Simulation summary

crystal; symmetry; case; theory; off-centre shift of tungsten relative to the lattice site [angstrom]
zinc blende gallium(III) arsenide; No. 216; W_Ga center, defect charge +1, spin magnetic moment 2 μ_B; DFT (r2SCAN); 0.00
β-carborundum; -; W_Si center, in the q = +2 charge state; DFT (r2SCAN); 0.00